DFT results

rhenium atom replacing molybdenum in a free-standing 2H-MoS$_2$ monolayer by rev-vdW-DF2 (remark: depends on the cell's size; a lower bound, as the guest's own compounds aren't counted; not checked against measurements) → formation energy when neutral (Mo-rich, with Re from hcp Re) 1.92 eV, formation energy when neutral (S-rich, with Re from hcp Re) -0.76 eV